Simulation summary

When CsNaMoBr₆ in No. 149 is calculated with r²SCAN+U+rVV10, the electron effective mass in the ab plane is 2.3 m_e and the electron mass parallel to the c-axis is 4.8 m_e. When ordered Mg₀.₅Cd₀.₅PuO₄ in No. 65 is calculated with r2SCAN, the energy above the convex hull is 13 meV per atom, the atomization energy per atom is 5.15 eV/atom, the mass density is 7.96 g/cm3 and the ΔH_f (incl. SOC) is -2.566 eV/atom.